At the harmonic transition-state theory on r2SCAN+rVV10//rev-vdW-DF2 level, bond cleavage in HCOOH* yielding CHOH* and O* on the (211) facet of Ir after preadsorption of 1.6 C5H4Et per nm² (1.82 nm² cell) (remark: the same calculation in rev-vdW-DF2 missed its lab check on clean surfaces' barriers) shows a log10 of the forward rate constant in s⁻¹ at 200 °C of 5.2, a log10 of the forward rate constant in s⁻¹ at 300 °C of 6.5, a log10 of the forward rate constant in s⁻¹ at 400 °C of 7.3 and a lg(k_rev/s⁻¹) at 300 °C, site-normalised, unit coverages of 0.0.
At the harmonic transition-state theory on optB88-vdW//rev-vdW-DF2 level, the reaction Ru(CH3)Cp(CO)2* → Ru(cyclo[CCHCHCHCH])(CH3)(CO)2* + H* on Ru(0001) precovered with 7.5 CO per nm² (1.59 nm² cell) (remark: the same calculation in rev-vdW-DF2 missed its lab check on clean surfaces' barriers; may be too fast, as any rise to the separated fragments isn't counted) shows a log10 of the forward rate constant in s⁻¹ at 200 °C of 6.0, a log10 of the forward rate constant in s⁻¹ at 300 °C of 7.2, a log10 of the forward rate constant in s⁻¹ at 400 °C of 8.1 and a log10 γ (reaction probability per gas-phase collision with the surface, no blocking by the layer, 300 °C) of 0.0.